Computed values

Q: What does transition-state theory on optB88-vdW//r2SCAN+rVV10 give for the reaction O-H* + RuO4 → O-RuO3(OH)* at a full inhibitor layer of butanoic acid (bound by nPrCOOH + OH* → C4H7O2* + H2O; 3.4 per nm²), less one molecule per cell, on amorphous SiO2 film surface with an areal OH density of 4.1/nm² (1.45 nm² cell, gas at 10 Pa) (remark: not checked against measurements; one patch of a glass that a learned potential made; the product can fall back, so it assumes a further step that takes 1 s; the slab has a lower form; with estimated vibrations)?
A: The log10 of the net rate per site in s⁻¹, ignoring competing reactions (150 °C) is -19.9, the log10 of the net rate per site in s⁻¹, ignoring competing reactions (250 °C) is -18.4 and the log10 of the net rate per site in s⁻¹, ignoring competing reactions (350 °C) is -17.4.

Q: What does transition-state theory on ωB97M-V//r2SCAN+rVV10 give for the reaction N-H* + Ru(EtCp)2 → N-Ru(EtCp)* + EtCpH (Ru(EtCp)2 = bis(ethylcyclopentadienyl)ruthenium) at a full inhibitor layer of acetic acid (bound by AcOH + NH2* → C2H3O2* + NH3; 4.3 per nm²), less one molecule per cell, on amorphous Si3N4 film surface with NH2 and NH site densities of 4.3 and 4.3 nm⁻², respectively (1.16 nm² cell, gas at 10 Pa) (remark: not checked against measurements; a spectator ligand has slipped on or left its metal; an unconfirmed saddle; its edge-sharing tetrahedra may be unusually reactive; one patch of a glass that a learned potential made; the separated products may be too high; the slab has a lower form; with estimated vibrations)?
A: The log10 of the net rate per site in s⁻¹, ignoring competing reactions (150 °C) is -30.5, the log10 of the net rate per site in s⁻¹, ignoring competing reactions (250 °C) is -25.0 and the log10 of the net rate per site in s⁻¹, ignoring competing reactions (350 °C) is -21.2.